DFT results

| Crystal | Space group | Case | Theory | Remark | Result |
|---|---|---|---|---|---|
| amorphous InGaZnO4 containing an O_i defect | - | at a site where it rests at charge 0 as a peroxide ion, with O bonded to Ga at 1.84 Å, In at 2.18 Å, and O bonded to Zn at 1.98 Å, Zn at 2.02 Å | HSE06 (relaxed in HSE06) | a learned potential made the glass; not checked against measurements, and a related check on crystals missed; one site in one model | effective correlation energy U -0.69 eV |
| C2H2 on Si-terminated NbSi2(10-12) | - | - | detailed balance with unit sticking on r²SCAN+rVV10//rev-vdW-DF2 | the same calculation in rev-vdW-DF2 missed its lab check on binding energies | log10 of the desorption rate constant in s⁻¹ (200 °C) -13.6; log10 of the desorption rate constant in s⁻¹ (300 °C) -8.3; log10 of the desorption rate constant in s⁻¹ (400 °C) -4.5 |
| the aqueous cleavage of the Si-C bond of Si(NH2)3-CH2SiH3 (a cluster model of SiCN) by water | - | 3 further explicit waters, in pure water, associative path | ωB97M-V/SMD//B3LYP-D4 | this method missed its lab check | Gibbs energy of the product complex relative to the separated reactants (25 °C) -100.0 kJ/mol |
| Ta6Ga5 | P63/mmc | r2SCAN structure | PBEsol + Boltzmann transport with a constant mean free path | the same calculation in r2SCAN missed its lab check | apparent carrier density from the size of the mean Hall coefficient at 295 K 0.817 ×10²² cm⁻³; Hall mobility at 295 K per nm of mean free path 3.60 cm²/(V s) |
| Si0.5Ge0.5(100)-(2×1) with one F per dimer atom | - | etch step (*Ge)2(*GeF)SiF + HF(g) → (*Ge)2SiF2 + *GeHF (HF breaking the Si-Ge dimer bond), at a site where one Si atom starts bonded to F at 1.59, Ge at 2.38, Ge at 2.39, Ge at 2.46 Å, 1.22 nm² cell | r²SCAN+rVV10 | not checked against measurements; one random arrangement of the alloy | adsorption energy before reaction (negative if bound) -0.47 eV; reaction energy (from the separated reactants to the product) -1.74 eV |
| Au_S point defect in suspended monolayer 1T-SnS2 | - | - | hybrid DFT (HSE06) | depends on the cell's size; such values missed their lab check | transition level above valence band (0/-1) 2.55 eV; transition level below conduction band (0/-1) -0.02 eV; transition level relative to the vacuum level (0/-1) -4.89 eV |
| diamond cubic Si | Fd-3m | interstitial Cd atom, charge +1, spin 1/2, about Td symmetry | r²SCAN on HSE06 geometries | this charge is never the stable one; probably depends on the cell's size | net spin on all the Cd atoms 0.13 electrons; net spin on all the Si atoms 0.87 electrons |
| gas-phase reaction Li(Me-amd) + H2O → Li(OH) + HMe-amd | - | Me-amd: N,N'-dimethylacetamidinato | CCSD(T)//PBE0-D3(BJ) | not checked against measurements | reaction enthalpy at 298 K 38.7 kJ/mol |
| pseudomorphic V on Mg(0001) | - | - | RPBE | the same calculation in r2SCAN+rVV10 missed its lab check on wetting | energy per atom to add monolayer 1 from the unstrained bulk metal (negative if it wets) 1.69 eV; energy per atom to add monolayer 2 from the unstrained bulk metal 0.02 eV; energy per atom to add monolayer 3 from the unstrained bulk metal 0.66 eV; change in surface energy from the first monolayer, against the bulk metal 3.00 J/m²; binding energy per atom of the first monolayer against free atoms (positive if bound) 3.14 eV; energy per atom to bury the first monolayer under the substrate's top layer -0.41 eV |
| MoO2Cl2 adsorbed on Mo(110) precovered with 5.3 H per nm² | - | 1.12 nm² cell | rev-vdW-DF2 | it may split as it lands | net Bader charge on the adsorbate -2.24 e; work function change on adsorption 0.03 eV; highest harmonic wavenumber of the adsorbate 504 cm-1 |
| substitutional Mo impurity at a lattice site 4.2 Å beneath the (0001) surface of Ru | - | - | rev-vdW-DF2 | this method missed its lab check on pure metals | substitution energy (Mo taken from solid Mo, Ru returned to solid Ru) -0.23 eV |
| SiI3OC(CH3)(CHC(CH3)(O))(a) → acac(a) + SiI3(a) on NiSi (111) with Ni/Si termination | - | acac: acetylacetonate | RPBE//rev-vdW-DF2 | not checked against measurements; a lower, chelated state may have been missed | reaction energy (each species adsorbed separately) -1.13 eV |